First-principles data

hexagonal SiC (carborundum) (P6₃mc, #186), Si vacancy at the C core of the Frank partial of vacancy type, 4H, 1/4[0001] Burgers vector, ⟨11-20⟩ line, (0001) fault, lowest core configuration found, one defect per 12.3 Å of dislocation line
functional: r2SCAN meta-GGA
remark: not checked against measurements; a neighbour fills the vacancy at the core or in the bulk
ε(+2/+1) − E_VBM,bulk at the core: 0.62 eV
ε(+1/0) − E_VBM,bulk at the core: 0.82 eV
ε(0/-1) − E_VBM,bulk at the core: 1.48 eV
ε(+2/+1) − E_VBM in the bulk: 0.93 eV
ε(+1/-1) − E_VBM in the bulk: 1.42 eV
ε(-1/-2) − E_VBM in the bulk: 2.01 eV

cubic Si (elemental silicon) (Fd3̄m, #227), Ni on Si's site at the 30° Shockley partial, Burgers vector 1/6⟨112⟩, line along ⟨110⟩, glide plane (111), core structure: glide set, with its core atoms paired along the line, one defect per 15.4 Å of line
functional: r2SCAN meta-GGA
remark: not checked against measurements
ε(0/-1) − E_VBM,bulk at the core: 0.40 eV
ε(+1/0) − E_VBM in the bulk: 0.09 eV
ε(0/-1) − E_VBM in the bulk: 0.42 eV

hexagonal GaN (gallium mononitride) (P6₃mc, #186), Mn on Ga's site at the threading edge (a-type) dislocation, Burgers vector 1/3⟨11-20⟩, line along [0001], glide plane (1-100), core structure: 5/7 ring, one defect per 10.4 Å of line
functional: r2SCAN meta-GGA
remark: not checked against measurements
ε(+1/-1) − E_VBM,bulk at the core: 1.50 eV
ε(+2/+1) − E_VBM in the bulk: 0.42 eV
ε(+1/0) − E_VBM in the bulk: 0.80 eV
ε(0/-1) − E_VBM in the bulk: 1.42 eV

cubic C (carbon) (Fd3̄m, #227), C vacancy at the perfect 60° dislocation, Burgers vector 1/2⟨110⟩, line along ⟨110⟩, glide plane (111), core structure: glide set, with a 5/7 ring and its core atoms paired along the line, one defect per 10.1 Å of line
functional: HSE06 on r2SCAN geometries
remark: not checked against measurements
ε(-1/-2) − E_VBM in the bulk: 4.81 eV

cubic GaAs (gallium monoarsenide) (F4̄3m, #216), As vacancy at the As core of the 90° Shockley partial, Burgers vector 1/6⟨112⟩, line along ⟨110⟩, glide plane (111), core structure: glide set, with the double-period reconstruction, one defect per 16.0 Å of line
functional: HSE06 on r2SCAN geometries
remark: not checked against measurements; includes the potential of a charged line, which depends on the cell; a neighbour fills the vacancy at the core or in the bulk
ε(-1/-3) − E_VBM,bulk at the core: 0.84 eV

InP (F-43m), Si on In's site at the P core of the 30° Shockley partial, Burgers vector 1/6⟨112⟩, line along ⟨110⟩, glide plane (111), core structure: glide set, with its core atoms paired along the line, one defect per 16.7 Å of line
functional: r2SCAN meta-GGA
remark: not checked against measurements; includes the potential of a charged line, which depends on the cell
ε(+1/-1) − E_VBM,bulk at the core: 0.75 eV